RuSbTe (Pmn2_1), 121Sb Mössbauer spectrum; r²SCAN; δ_IS (Sb, rel. to InSb): -0.36 mm/s; quadrupole coupling eQV_zz at the Sb site: 12.92 mm/s; Sb-site V_zz: -29.5 ×10²¹ V/m²; EFG asymmetry parameter η at the Sb site: 0.72